DFT results

rocksalt MgSe was studied in r2SCAN's bands fitted to HSE06's (with spin-orbit coupling), where its band-gap energy of the bands employed, from HSE06 with spin-orbit coupling (SOC) equals 2.51 eV.
wurtzite-stannite CdCu2SiS4 was studied in r2SCAN's bands fitted to HSE06's (with spin-orbit coupling), where its band-gap energy of the bands employed, from HSE06 with spin-orbit coupling (SOC) equals 2.34 eV.
rhombohedral ULu6O12 was studied in r2SCAN's bands fitted to HSE06's (with spin-orbit coupling), where its band-gap energy of the bands employed, from HSE06 with spin-orbit coupling (SOC) equals 3.48 eV.
Ni3Zr3Sb4 (I-43d) was studied in r2SCAN's bands fitted to HSE06's (with spin-orbit coupling), where its band-gap energy of the bands employed, from HSE06 with spin-orbit coupling (SOC) equals 0.55 eV.
Within r2SCAN's bands fitted to HSE06's (with spin-orbit coupling), ordered MoTe0.5Se1.5 (Pbcm) (temperature: 300, bands: hse06, carriers: electrons, doping: 19) is found to have a band-gap energy of the bands employed, from HSE06 with spin-orbit coupling (SOC) of 1.30 eV.
Within r2SCAN's bands fitted to HSE06's (with spin-orbit coupling), ordered Bi2Te1.5S1.5 (R3m) is found to have a band-gap energy of the bands employed, from HSE06 with spin-orbit coupling (SOC) of 0.10 eV.
Th3PN3 (R3m) (temperature: 600, bands: hse06, carriers: holes, doping: 19) was studied in r2SCAN's bands fitted to HSE06's (with spin-orbit coupling), where its band-gap energy of the bands employed, from HSE06 with spin-orbit coupling (SOC) equals 1.91 eV.
CuYBaS3 (Cmcm) was studied in r2SCAN's bands fitted to HSE06's (with spin-orbit coupling), where its band-gap energy of the bands employed, from HSE06 with spin-orbit coupling (SOC) equals 2.11 eV.
MoLu2O6 (C2/c) was studied in r2SCAN's bands fitted to HSE06's (with spin-orbit coupling), where its band-gap energy of the bands employed, from HSE06 with spin-orbit coupling (SOC) equals 3.18 eV.
ottemannite Sn2S3 (temperature: 300, bands: hse06, carriers: electrons, doping: 19) was studied in r2SCAN's bands fitted to HSE06's (with spin-orbit coupling), where its band-gap energy of the bands employed, from HSE06 with spin-orbit coupling (SOC) equals 1.05 eV.
MoYB4 (Pbam) was studied in r2SCAN's bands fitted to HSE06's (with spin-orbit coupling), where its band-gap energy of the bands employed, from HSE06 with spin-orbit coupling (SOC) equals 0.54 eV.
Within r2SCAN's bands fitted to HSE06's (with spin-orbit coupling), CaCu2O4 (I41/a) is found to have a band-gap energy of the bands employed, from HSE06 with spin-orbit coupling (SOC) of 2.29 eV.
Within r2SCAN's bands fitted to HSE06's (with spin-orbit coupling), SrV2O6 (Pbcn) is found to have a band-gap energy of the bands employed, from HSE06 with spin-orbit coupling (SOC) of 3.42 eV.
Within r2SCAN's bands fitted to HSE06's (with spin-orbit coupling), ordered Mg0.5Cd0.5Se (Pna21) (temperature: 600, bands: hse06, carriers: electrons, doping: 19) is found to have a band-gap energy of the bands employed, from HSE06 with spin-orbit coupling (SOC) of 2.52 eV.
Within r2SCAN's bands fitted to HSE06's (with spin-orbit coupling), SnGe2O6 (P42/mnm) (temperature: 900, bands: hse06, carriers: holes, doping: 19) is found to have a band-gap energy of the bands employed, from HSE06 with spin-orbit coupling (SOC) of 3.31 eV.
Within r2SCAN's bands fitted to HSE06's (with spin-orbit coupling), defect chalcopyrite Ga2ZnS4 (I-4) is found to have a band-gap energy of the bands employed, from HSE06 with spin-orbit coupling (SOC) of 3.57 eV.